a photovoltaic cell's simulation (drift-diffusion, with HSE06's gap and AMSET on r2SCAN's bands) predicts that BiMg₂LiTe in #160 (light: sun, lifetime: 1, gap: HSE06, bands: semilocal) has a solar cell efficiency of 10.5 %, a V_oc under sunlight of 0.38 V, a short-circuit current per unit incident power under solar illumination of 417 mA/W and a fill factor (FF) under sunlight of 66 %.

a photovoltaic cell's simulation (drift-diffusion, with HSE06's gap and AMSET on r2SCAN's bands) predicts that MgCu₂GeSe₄ in #31 (light: sun, lifetime: 1, gap: HSE06, bands: semilocal) has a solar cell efficiency of 17.6 %, a V_oc under sunlight of 0.74 V, a short-circuit current per unit incident power under solar illumination of 304 mA/W and a fill factor (FF) under sunlight of 78 %.

a photovoltaic cell's simulation (drift-diffusion, with HSE06's gap and carriers and r2SCAN's spectrum) gives AlGa₆As₇ in #146 (light: sun, lifetime: 1, gap: HSE06, bands: hse06) a solar cell efficiency of 19.6 %, a V_oc under sunlight of 0.85 V, a short-circuit current per unit incident power under solar illumination of 288 mA/W and a fill factor (FF) under sunlight of 80 %.